triclinic AgV$_2$(P$_2$O$_7$)$_2$ [#2] / r2SCAN+U / electrons per atom (filled shells, O 2p) 5.0 / band centre from the valence band top (filled shells, O 2p) -4.81 eV
monoclinic Ca$_2$CuIrO$_6$ [#12] / r2SCAN+U / electrons per atom (filled shells, Cu 3d) 9.2 / band centre from the valence band top (filled shells, Cu 3d) -3.70 eV / electrons per atom (filled shells, Ir 5d) 6.0 / band centre from the valence band top (filled shells, Ir 5d) -5.01 eV / electrons per atom (filled shells, O 2p) 5.1 / band centre from the valence band top (filled shells, O 2p) -2.91 eV
orthorhombic RbAuSb [#74] / r2SCAN+rVV10 / formation energy -0.44 eV per atom
Na2ZrGeS5 [Cmc21] / hybrid DFT (HSE06) / calculated band gap 1.94 eV